formula	symmetry	system	method	remark	result
cubic trivanadium silicide	-	gallium incorporated on the silicon sublattice, substitution level 1/8	HSE06	-	density of states within about 0.4 eV of the Fermi level 0.805 states/eV per atom
Nb4IrPd3Si4	Pm	germanium incorporated on the silicon sublattice (site 4 of 4), substitution level 1/8	r2SCAN	-	density of states within about 0.4 eV of the Fermi level 0.500 states/eV per atom
WCrMn4	F-43m	rhenium incorporated on the tungsten sublattice, substitution level 1/4	PBEsol	-	density of states within about 0.4 eV of the Fermi level 1.289 states/eV per atom
Ti4SnSiN2	P-6m2	boron incorporated on the nitrogen sublattice, substitution level 1/8	HISS	-	density of states within about 0.4 eV of the Fermi level 0.376 states/eV per atom
GaAl3N2Sb2	Cmm2	-	mBEEF	-	density of states within about 0.4 eV of the Fermi level 0.216 states/eV per atom
La2IrNi4Sb3	P-4m2	neutral La vacancy, 30-atom cell	r2SCAN	-	density of states within about 0.4 eV of the Fermi level 0.907 states/eV per atom
ThSi2-type yttrium disilicide	I41/amd	cadmium incorporated on the silicon sublattice, substitution level 1/20	r2SCAN	-	density of states within about 0.4 eV of the Fermi level 0.389 states/eV per atom
Ag6Al5	Cm	-	PBEsol	-	density of states within about 0.4 eV of the Fermi level 0.320 states/eV per atom
Ta2Pd18In3Ga	I4/mmm	-	HSE06	-	density of states within about 0.4 eV of the Fermi level 0.205 states/eV per atom
orthorhombic SrCuO2	-	rubidium incorporated on the strontium sublattice, dopant: Rb, 25%	AM05	-	density of states within about 0.4 eV of the Fermi level 0.215 states/eV per atom
Ba2Zn4In3Sn	C222	Cu substituting for Zn (site 2 of 3), 1 in 12	r2SCAN	-	density of states within about 0.4 eV of the Fermi level 0.418 states/eV per atom
Ni9Ge2As	P4/mmm	-	LDA	doubtful: the average over energy may be far from the value at the Fermi level itself, and can even change the other way	density of states within about 0.4 eV of the Fermi level 0.662 states/eV per atom
Ga2Al4N3As3	P3m1	neutral nitrogen monovacancy (next to 4 Al), 36-site supercell	PBEsol	-	density of states within about 0.4 eV of the Fermi level 0.200 states/eV per atom
Ru5Ni3	P-6m2	-	OFR2	-	density of states within about 0.4 eV of the Fermi level 1.210 states/eV per atom
CrCuAl	P4/nmm	neutral copper monovacancy, 24-site supercell	r2SCAN+rVV10	-	density of states within about 0.4 eV of the Fermi level 0.437 states/eV per atom
Ti2Rh	I4/mmm	-	HSE06	-	density of states within about 0.4 eV of the Fermi level 0.355 states/eV per atom
Sc2ZrZn	P4/mmm	neutral zinc monovacancy, 32-site supercell	r2SCAN+SOC	-	density of states within about 0.4 eV of the Fermi level 1.038 states/eV per atom
Ti2CoCu	Fm-3m	zinc incorporated on the copper sublattice, substitution level 1/8	AM05	-	density of states within about 0.4 eV of the Fermi level 1.221 states/eV per atom
RuCo2CuAl4	P4/mmm	gold incorporated on the cobalt sublattice (site 1 of 2), substitution level 1/8	PBEsol	-	density of states within about 0.4 eV of the Fermi level 0.368 states/eV per atom
CaAu5GaGe	Imm2	-	HSEsol	-	density of states within about 0.4 eV of the Fermi level 0.303 states/eV per atom
CaF2-type nickel disilicide	-	-	LDA (VWN)	-	density of states within about 0.4 eV of the Fermi level 0.294 states/eV per atom
CrCo2Ge	Fm-3m	neutral cobalt monovacancy, 32-site supercell	PBEsol	-	density of states within about 0.4 eV of the Fermi level 0.771 states/eV per atom; spin polarisation near the Fermi level 80.35 %; net spin moment of the cell 29 μB; largest spin moment on one atom 2.100 μB
Hf6TiN7	I4/mmm	carbon incorporated on the nitrogen sublattice (site 3 of 4), dopant: C, 7.14%	PBEsol	-	density of states within about 0.4 eV of the Fermi level 0.319 states/eV per atom
RhSi2	C2/m	Ni substituting for Rh, 1 in 12	SOGGA11	doubtful	density of states within about 0.4 eV of the Fermi level 0.256 states/eV per atom